First-principles data

HfVPt6 (space group Fm-3m) was studied in DFT-r2SCAN, where its highest magnetic moment on any atom equals 1.84 μ_B, its magnetization equals 0.15 T, its absolute spin polarisation at the Fermi level equals 51 % and its energy of the lowest non-ferromagnetic order relative to the ferromagnetic state equals 75 meV per magnetic atom. Within r²SCAN+U+rVV10, Cs4MnCl6 (space group R-3c) (remark: the magnetic order is undecided) is found to have a highest magnetic moment on any atom of 4.53 μ_B, a magnetization of 0.00 T and an energy of the lowest non-ferromagnetic order relative to the ferromagnetic state of 0.0 meV per magnetic atom. PuCmFe4 (space group P-3m1) was studied in DFT-r2SCAN, where its mass density equals 11.85 g/cm^3, its energy relative to competing phases equals 38 meV/atom, its cohesive energy per atom equals 4.25 eV/atom and its N(EF) equals 1.23 per eV per atom. Within DFT-r2SCAN, Bi2Pa2NpHfO12 (space group C2/m) is found to have a V/N of 13.2 Å³ per atom.